Compound, Case, Functional, Remark, "Unrelaxed trap level (+2 → +1, initial-state geometry) above the valence band top of amorphous Y2O3 [eV]", Lattice relaxation energy following the vertical +2 → +1 transition [eV], "Unrelaxed trap level (+1 → +2, initial-state geometry) above the valence band top of amorphous Y2O3 [eV]", Lattice relaxation energy following the vertical +1 → +2 transition [eV], Configuration coordinate displacement ΔQ for the +2/+1 transition [amu^½ Å]
an O vacancy near the interface of amorphous Y2O3 on amorphous SiO2, "0.7 Å into the amorphous Y2O3 from interface 1, at a site bonded to 1 Si + 3 Y", HSE06, one site in one model; a nearby site is lower; a lower state of another sort isn't counted; a lower structure may be missing; this method missed its lab check; includes rebonding, 4.72, 2.74, 0.04, 1.93, 14.7